Calculated properties

1. H-covered GaP(001)-2×2, neutral S atom on P's site, one H on each dimer, 1.18 nm² cell: r2SCAN+rVV10 (remark: this method missed its lab check) segregation energy from the ninth to the seventh atomic layer (negative if favourable) -0.02 eV